According to transition-state theory on optB88-vdW//r²SCAN+rVV10, the reaction O-[C6H15Si]* + Ru(EtCp)2 → O-Ru(EtCp)* + [C6H15Si]EtCp (Ru(EtCp)2 = bis(ethylcyclopentadienyl)ruthenium) at a full inhibitor layer of butyl(dimethylamino)dimethylsilane (bound by SiMe2(nBu)(NMe2) + H* → SiC6H15* + C2H7N; 2.1 per nm²), less one molecule per cell, on amorphous SiO2 surface bearing 4.1 OH groups per nm² (1.45 nm² cell, gas at 10 Pa) (remark: not checked against measurements; a higher saddle may lie on the way; from a constrained structure, not a true saddle; one patch of a glass that a learned potential made; the slab has a lower form; with estimated vibrations) has a log10 of the first-order rate constant for reaction of the adsorbed species, in s⁻¹, at 250 °C of -27.1.
According to r²SCAN with a full core hole, an O atom (neighbours Ga at 1.86 Å (which has 4 O), Zn at 1.95 Å (4 O), In at 2.13 Å (6 O); 1.99 Å from the defect) at an O vacancy (charge +2; the missing O was bonded to 2 Ga and 1 Zn; nearest metals Ga at 2.1 Å, Zn at 2.2 Å, Ga at 2.6 Å, Zn at 3.0 Å and In at 3.2 Å) in InGaZnO4 (amorphous) (1 eV broadening, energy scale calibrated to ZnO's measured peak) (remark: not checked against measurements; a learned potential made the glass) has a cross section at the 1st of 4 maxima in the O K-edge NEXAFS spectrum of 0.97 Mb, an oxygen K-edge photoabsorption cross section at peak 2 of 4 of 0.91 Mb, a σ_peak (O K-edge XAS, peak 3 of 4) of 0.54 Mb and an O K-edge XAS peak cross-section (peak 4 of 4) of 0.46 Mb.
According to HSE06, a vacant Ge site adjacent to a F-for-O substitution in argutite (germanium dioxide) (in its lowest form at each charge) (remark: not checked against measurements) has a relaxation volume (charge state -2, electron reservoir at the VBM) of 6.8 Å³ and a relaxation volume of the defect with charge -2, electron chemical potential at the CBM of -10.1 Å³.
According to rev-vdW-DF2//r²SCAN+rVV10, SiH2I2 adsorbed on the clean α-Al2O3(0001) surface (coverage 0.73 per nm², intact) (remark: not checked against measurements; at best metastable, as a reacted form is lower in r2SCAN+rVV10) has a binding energy to the surface (negative if bound) of -1.27 eV.
According to harmonic transition-state theory on r²SCAN+rVV10//rev-vdW-DF2, the reaction Ru(EtCp)(dmpd)* → Ru(EtCp)* + dmpd* on Ru(0001) precovered with 1.3 dmpd per nm² (1.59 nm² cell, dmpd: 2,4-dimethylpentadienyl) (remark: the same calculation in rev-vdW-DF2 missed its lab check on clean surfaces' barriers; only an estimate, as no saddle converged; may be too fast, as any rise to the separated fragments isn't counted) has a decadic logarithm of the forward rate coefficient in s⁻¹ at 200 °C of 1.9, a decadic logarithm of the forward rate coefficient in s⁻¹ at 300 °C of 3.6 and a decadic logarithm of the forward rate coefficient in s⁻¹ at 400 °C of 4.8.
According to transition-state theory on r²SCAN+rVV10, the reaction SiMe3Cl → SiMe3* + Cl* (dissociative adsorption) on bare Si(100)-p(2×2), buckled-dimer reconstruction (1.18 nm² cell) (remark: this method missed its lab check on barriers) has a log10[k(300 °C)/s⁻¹], starting from the adsorbed state of 8.6 and a log10[k(400 °C)/s⁻¹], starting from the adsorbed state of 9.0.
At the r²SCAN+rVV10 level, the reaction N-H* + HfCl4 → N-HfCl3* + HCl at a full inhibitor layer of trichloro(propyl)silane (bound by Si(nPr)Cl3 + H* → SiC3H7Cl2* + HCl; 2.6 per nm²) on a-Si3N4 with 4.3 NH2/nm² and 4.3 NH/nm² (1.16 nm² cell) (remark: an unconfirmed saddle; one patch of a glass that a learned potential made; the slab has a lower form) shows a TS bond length of the reacting Hf–N pair of 2.14 Å, a transition-state N-H distance of the reacting pairs, shorter of the two of 1.40 Å, a TS N···H distance, longer reacting contact of 4.22 Å, a TS bond length of the reacting Hf–Cl pair of 3.86 Å and a TS bond length of the reacting H–Cl pair of 1.50 Å.
According to RPBE//rev-vdW-DF2, the decomposition of surface-bound MoCl2 to surface-bound MoCl and Cl on Mo(110) already carrying 7.1 Cl adatoms per nm² (1.12 nm² cell) (remark: the saddle has no imaginary mode on a rigid slab; the layer rearranges into a higher form than its reference, and a lower one may exist) has a TS energy shift, covered minus clean surface, gas-referenced of 2.48 eV.